Computed values

We ran DFT-PBEsol on double perovskite Ca$_{2}$CoTeO$_{6}$ (no spin) and found that its calculated band gap E$_{g}$ is 0.00 eV.

When Ti$_{2}$TaNbCo$_{4}$Al$_{4}$ (space group Cm) (+3% biaxial strain in the (001) plane, other dimensions held) is calculated with DFT-PBEsol, the calculated band gap E$_{g}$ is 0.00 eV.

We ran DFT-HSE06 on InGa$_{3}$N$_{2}$As$_{2}$ (space group Cmm2) and found that its calculated band gap E$_{g}$ is 0.00 eV.

When Heusler FeCo$_{2}$Ge is calculated with DFT-PBEsol, the density of states within about 0.2 eV of the Fermi energy is 1.168 states/eV per atom, the average v$_{F}$ is 2.081 10⁵ m/s, the spin polarization near E$_{F}$ is -67.62 % and the maximum local spin moment is 2.742 μB.

We ran HISS on V$_{2}$RhPt intermetallic (space group P4/mmm) and found that its mean atomic volume is 13.4 Å³/atom.

When Hf$_{2}$Zr$_{2}$CN$_{3}$ (space group P3m1) (at 4.5 GPa) is calculated with AM05, the density of states within about 0.2 eV of the Fermi energy is 0.258 states/eV per atom.

We ran r2SCAN+rVV10 on InBiSe2 (space group R3m) (+1.5% uniaxial strain along [1-100]) and found that its unit-cell edge length c is 23.30 Å, its ρ is 6.810 g/cc, its mean nearest-neighbor separation is 2.960 Å, its min. Se–1NN distance is 2.894 Å, its largest Se–ligand distance in the first coordination shell is 3.043 Å and its avg. transverse strain ε$_{T}$ is -0.497 %.

We ran EAM (force field) on TiCo$_{6}$Pt$_{5}$ intermetallic (space group Cmmm) and found that its mean atomic volume is 13.0 Å³/atom.

We ran r2SCAN0 on SnGeSTe (space group Pm) (+3% uniaxial strain along [010]) and found that its calculated smallest direct gap is 1.641 eV.

We ran DFT-PBEsol on SnGeSi (space group P$\bar{3}$m1) and found that its ΔH$_{f}$ is 0.14 eV/atom.

When Co4In3Sn3 (space group P2/c) is calculated with PET-OMat-S (machine-learned potential), the mean atomic volume is 17.9 Å³/atom.

When barium calcium iridium oxide (BaCa$_{5}$Ir$_{2}$O$_{12}$) (space group P1) is calculated with DFT-r2SCAN, the maximum local spin moment is 1.649 μB.